Compound	Method	Remark	Reversible work per unit area to separate the interface into two free surfaces [J/m2]	Work of adhesion (lesser of the work of separation and twice the metal surface energy) [J/m2]	Contact angle θ [°]	expt.
Ni(111) in contact with ZrO2(111) (baddeleyite structure)	r2SCAN+rVV10	this method failed a lab check: a work of adhesion's change between two substrates	1.39	1.39	116	Ni on ZrO2: work of adhesion 0.9 J/m² (liquid metal)